Simulation summary

- AgYAs (space group #187): TM formation energy -0.74 eV/atom
- ordered MgS0.5Te0.5 (space group #122), at 3 GPa: DFT (PBEsol) volume 25.9 Å³/atom
- ordered Ti0.25Zr0.75S1.25Se0.75 (space group #156): r²SCAN+rVV10 shear modulus (Hill average) 21.39 GPa, Young's modulus (Hill average) 53.53 GPa, elastic constant C11 130.4 GPa, elastic constant C12 28.54 GPa, elastic constant C13 9.40 GPa
- PbB2ZrO6 (space group #148): DFT-LDA hole mass (harmonic mean over directions) 1.590 m_e
- AlCoCaSi2 (space group #119): mBEEF formation energy -0.39 eV/atom
- Sr2Ag3NaS4 (space group #8): r2SCAN meta-GGA volume 22.7 Å³/atom
- GaIn2P2As (space group #119): DFT (PBEsol) volume 24.4 Å³/atom
- ZnBeTe2 (space group #26): PET-OMat-S+D3(BJ) (machine-learned potential) lowest optical phonon at the zone centre (negative if imaginary) 43.35 cm⁻¹, mean lattice thermal conductivity at 300 K 17.21 W/(m K), mean lattice thermal conductivity at 300 K with a single isotope of each element 18.34 W/(m K)
- NbTa2N3 (space group #194): DFT-LDA formation energy -1.40 eV/atom
- RbCu3SSe (space group P3m1): rSCAN volume 25.8 Å³/atom
- ordered Mg0.5Zn0.5GeO3 (space group #146): PET-OMAD-S (machine-learned potential) bulk modulus 175 GPa
- Sc2WB6 (space group P6/mmm): DFT-LDA volume 8.9 Å³/atom